rhombohedral Ga2O3(01-12) deposited on hexagonal ZnO(10-10) | r2SCAN+rVV10 | work of separation 1.35 J/m² | shortest distance across 1.94 Å | interface dipole -0.113 eV
monoclinic Lu2WO6(100) deposited on hexagonal ZnO(11-20) | r2SCAN+rVV10 | work of separation 1.46 J/m² | shortest distance across 2.04 Å | interface dipole -1.14 eV
tetragonal MgGeP2(001) deposited on cubic KMgF3(100) | r2SCAN+rVV10 | work of separation 0.661 J/m² | shortest distance across 1.99 Å | interface dipole 1.46 eV
Fd-3m Lu2Ti2O7(110) on Fm-3m HfO2(110) | r2SCAN+rVV10 | work of separation 2.12 J/m² | shortest distance across 1.88 Å | interface dipole -0.250 eV
cubic PbS(100) deposited on orthorhombic BaCu2S2(100) | r2SCAN+rVV10 | work of separation 0.957 J/m² | shortest distance across 2.25 Å | interface dipole -0.968 eV
cubic Li(111) deposited on monoclinic MoO2(100), lattice match 4 | r2SCAN+rVV10 | work of separation 2.84 J/m² | shortest distance across 1.83 Å | contact potential -1.40 eV
cubic PaN(100) deposited on cubic Ba3SnO(100) | r2SCAN+rVV10 | work of separation 1.27 J/m² | shortest distance across 2.99 Å | contact potential -0.232 eV
R-3m Ti8C5(0001) on R-3m Bi2Se3(0001) | r2SCAN+rVV10 (remark: this method failed a lab check: work of separation) | work of separation 3.02 J/m²